Simulation summary

a-InGaZnO₄ cooled at a rate of 3 × 10¹² K/s, Ga atom (bonded to 4 O at 1.82 to 1.86 Å), sample 4, generated by quenching, no defect introduced by r2SCAN with semicore states (remark: such values missed their lab check; a learned potential made the glass; the sign means little, as η is near 1) => ⁷¹Ga C_Q -15.9 MHz
amorphous Ga2O3, Ga atom (bonded to 4 O; 2.38 Å from the defect) at an O vacancy holding one H (charge -1; as H on metal; the missing O was bonded to 4 Ga; nearest metals Ga at 1.2 Å, Ga at 1.5 Å, Ga at 3.2 Å, Ga at 3.4 Å and Ga at 3.4 Å) by LAK on r2SCAN geometries (remark: such values missed their lab check; a learned potential made the glass; metals trap two of the electrons, and in HSE06 such forms are almost never as stable as charge +1) => ⁷¹Ga C_Q 18.9 MHz
amorphous indium-gallium oxide (1:1 In:Ga), Ga atom (bonded to 5 O; 4.00 Å from the defect) at interstitial H (charge -1; as a hydroxyl; nearest metals Ga at 2.5 Å, In at 2.7 Å, Ga at 2.8 Å, In at 3.1 Å and Ga at 3.3 Å) by HSE06 on r2SCAN geometries (remark: such values missed their lab check; a learned potential made the glass; it may ionize in a larger cell; metals trap two of the electrons, and in HSE06 such forms are almost never as stable as charge +1; includes a lasting rearrangement of the glass) => ⁷¹Ga C_Q -8.7 MHz
amorphous InGaZnO_x (In/Ga/Zn molar ratio 3/2/1), Ga atom (bonded to 4 O; 3.37 Å from the defect) at an O vacancy (charge +2; the missing O was bonded to 2 In and 1 Zn; nearest metals In at 2.3 Å, In at 2.6 Å, Zn at 2.8 Å, Ga at 2.9 Å and Ga at 3.4 Å) by HSE06 on r2SCAN geometries (remark: such values missed their lab check; a learned potential made the glass; the sign means little, as η is near 1) => ⁷¹Ga C_Q 8.8 MHz
amorphous InGaZnO_x (In/Ga/Zn molar ratio 1/3/6), Ga atom (bonded to 4 O at 1.79 to 1.89 Å), sample 2, generated by quenching, no defect introduced by LAK on r2SCAN geometries (remark: such values missed their lab check; a learned potential made the glass) => ⁷¹Ga C_Q 20.2 MHz
amorphous InGaZnO_x (In/Ga/Zn molar ratio 1/1/2), Ga atom (bonded to 4 O; 2.84 Å from the defect) at an O vacancy holding one H (charge -1; as H on metal; the missing O was bonded to 2 In and 2 Zn; nearest metals In at 1.7 Å, Zn at 1.9 Å, Zn at 2.0 Å, Zn at 2.6 Å and Zn at 3.3 Å) by HSE06 on r2SCAN geometries (remark: such values missed their lab check; a learned potential made the glass; it may ionize in a larger cell; metals trap two of the electrons, and in HSE06 such forms are almost never as stable as charge +1; includes a lasting rearrangement of the glass) => ⁷¹Ga C_Q -22.1 MHz
amorphous InGaZnO_x (In/Ga/Zn molar ratio 1/2/1), Ga atom (bonded to 4 O at 1.82 to 1.86 Å), sample 3, generated by quenching, no defect introduced by r2SCAN with semicore states (remark: such values missed their lab check; a learned potential made the glass; the sign means little, as η is near 1) => ⁷¹Ga C_Q 10.1 MHz
amorphous InGaZnO_x (In/Ga/Zn molar ratio 1/4/1), Ga atom (bonded to 5 O at 1.84 to 2.27 Å), sample 1, generated by quenching, no defect introduced by r2SCAN with semicore states (remark: such values missed their lab check; a learned potential made the glass) => ⁷¹Ga C_Q -16.3 MHz
amorphous InGaZnO_x (In/Ga/Zn molar ratio 2/2/1), Ga atom (bonded to 4 O at 1.82 to 1.89 Å) (the higher in coupling of 2 such), sample 1, generated by quenching, no defect introduced by HSE06 on r2SCAN geometries (remark: such values missed their lab check; a learned potential made the glass) => ⁷¹Ga C_Q 9.5 MHz
amorphous indium-gallium oxide (1:5 In:Ga), Ga atom (bonded to 4 O; 4.00 Å from the defect) at interstitial H (charge -1; as H on metal; nearest metals Ga at 1.7 Å, In at 2.3 Å, Ga at 2.5 Å, In at 2.8 Å and In at 3.1 Å) by LAK on r2SCAN geometries (remark: such values missed their lab check; a learned potential made the glass; usually not the lowest form at this charge) => ⁷¹Ga C_Q 10.0 MHz
amorphous indium-gallium oxide (1:2 In:Ga), Ga atom (bonded to 4 O at 1.83 to 1.96 Å) (the higher in coupling of 2 such), sample 2, generated by quenching, no defect introduced by HSE06 on r2SCAN geometries (remark: such values missed their lab check; a learned potential made the glass) => ⁷¹Ga C_Q 30.6 MHz
amorphous In-Ga-Zn oxide (In:Ga:Zn = 2:3:1), Ga atom (neighbours O at 1.81, 1.83 and 1.90 Å; H at 1.59 Å; nearest metal Ga at 3.07 Å; 1.59 Å from the defect) at interstitial H (charge -1; as H on metal; nearest metals Ga at 1.6 Å, In at 2.2 Å, Ga at 3.0 Å, Zn at 3.0 Å and Ga at 3.3 Å) by DFT-r2SCAN (remark: such values missed their lab check; a learned potential made the glass; usually not the lowest form at this charge; includes a lasting rearrangement of the glass) => ⁷¹Ga C_Q 12.3 MHz, asymmetry parameter of the nuclear quadrupole interaction 0.36
amorphous In-Ga-Zn oxide (In:Ga:Zn = 3:1:2), Ga atom (bonded to 5 O at 1.87 to 2.07 Å), defect-free, quenched sample 4 by LAK on r2SCAN geometries (remark: such values missed their lab check; a learned potential made the glass) => ⁷¹Ga C_Q -13.1 MHz
amorphous InGaZnO_x (In/Ga/Zn molar ratio 10/1/1), Ga atom (bonded to 6 O; 3.67 Å from the defect) at an O vacancy holding one H (charge +1; as H on metal; the missing O was bonded to 4 In; nearest metals In at 2.0 Å, In at 2.3 Å, In at 2.6 Å, In at 2.7 Å and Ga at 3.4 Å) by HSE06 on r2SCAN geometries (remark: such values missed their lab check; a learned potential made the glass; the sign means little, as η is near 1) => ⁷¹Ga C_Q 13.3 MHz
amorphous gallium-zinc oxide (5:1 Ga:Zn), Ga atom (bonded to 4 O; 3.75 Å from the defect) at an O vacancy (charge 0; the missing O was bonded to 3 Ga; nearest metals Ga at 1.5 Å, Ga at 1.6 Å, Ga at 2.2 Å, Ga at 3.4 Å and Ga at 3.7 Å) by LAK on r2SCAN geometries (remark: such values missed their lab check; a learned potential made the glass) => ⁷¹Ga C_Q 26.8 MHz
amorphous InGaZnO_x (In/Ga/Zn molar ratio 4/2/3), Ga atom (with a share of the trapped electrons; neighbours O at 1.88, 1.89 and 1.95 Å; nearest metal Ga at 2.77 Å; 1.53 Å from the defect) at an O vacancy (charge 0; the missing O was bonded to 2 In and 2 Ga; nearest metals Ga at 1.5 Å, Ga at 1.9 Å, In at 2.4 Å, In at 2.5 Å and Zn at 3.5 Å) by HSE06 on r2SCAN geometries (remark: such values missed their lab check; a learned potential made the glass; it may ionize in a larger cell) => ⁷¹Ga C_Q 16.8 MHz, asymmetry parameter of the nuclear quadrupole interaction 0.58
amorphous In-Ga oxide (In:Ga = 3:1), Ga atom (bonded to 4 O at 1.83 to 1.88 Å) (the lower in coupling of 2 such), defect-free, quenched sample 2 by r2SCAN with semicore states (remark: such values missed their lab check; a learned potential made the glass) => ⁷¹Ga C_Q 7.1 MHz
amorphous Ga-Zn oxide (Ga:Zn = 1:1), Ga atom (bonded to 4 O; 3.92 Å from the defect) at an O vacancy holding one H (charge -1; as H on metal; the missing O was bonded to 2 Ga and 2 Zn; nearest metals Zn at 1.9 Å, Ga at 2.1 Å, Ga at 2.1 Å, Zn at 2.2 Å and Zn at 3.2 Å) by DFT-r2SCAN (remark: such values missed their lab check; a learned potential made the glass; metals trap two of the electrons, and in HSE06 such forms are almost never as stable as charge +1) => ⁷¹Ga C_Q 14.8 MHz, asymmetry parameter of the nuclear quadrupole interaction 0.59
amorphous InGaZnO_x (In/Ga/Zn molar ratio 3/1/1), Ga atom (bonded to 5 O; 3.70 Å from the defect) at interstitial H (charge -1; as H on metal; nearest metals Zn at 1.7 Å, In at 1.9 Å, In at 3.0 Å, In at 3.3 Å and Ga at 3.4 Å) by DFT-r2SCAN (remark: such values missed their lab check; a learned potential made the glass; usually not the lowest form at this charge) => ⁷¹Ga C_Q 13.5 MHz, asymmetry parameter of the nuclear quadrupole interaction 0.79
amorphous InGaZnO_x (In/Ga/Zn molar ratio 2/1/1), Ga atom (bonded to 4 O; 3.05 Å from the defect) at interstitial H (charge -1; as a hydroxyl; nearest metals Ga at 2.5 Å, Ga at 2.6 Å, In at 2.8 Å, Ga at 3.1 Å and Ga at 3.1 Å) by LAK on r2SCAN geometries (remark: such values missed their lab check; a learned potential made the glass; it may ionize in a larger cell; metals trap two of the electrons, and in HSE06 such forms are almost never as stable as charge +1; includes a lasting rearrangement of the glass; the sign means little, as η is near 1) => ⁷¹Ga C_Q -10.8 MHz
amorphous InGaZnO_x (In/Ga/Zn molar ratio 1/3/2), Ga atom (bonded to 4 O; 3.75 Å from the defect) at interstitial H (charge -1; as a hydroxyl; nearest metals Zn at 2.4 Å, In at 2.7 Å, In at 2.8 Å, Ga at 2.8 Å and Ga at 3.0 Å) by HSE06 on r2SCAN geometries (remark: such values missed their lab check; a learned potential made the glass; it may ionize in a larger cell; metals trap two of the electrons, and in HSE06 such forms are almost never as stable as charge +1) => ⁷¹Ga C_Q 21.1 MHz